HSE06 run on m-HfO2, complex of a Ca atom occupying a Hf lattice site and a C atom occupying an O lattice site, charge -1, spin 1/2, on the O site with 3 Hf at a mean 2.08 Å, about C1 symmetry, nucleus: O with 3 Hf at 2.04 to 2.14 Å, 2.72 Å from the atom with the most spin (remark: the sign means little, as η is near 1) finished: eQV_zz/h at the ¹⁷O nucleus = -0.74 MHz, η_EFG = 0.99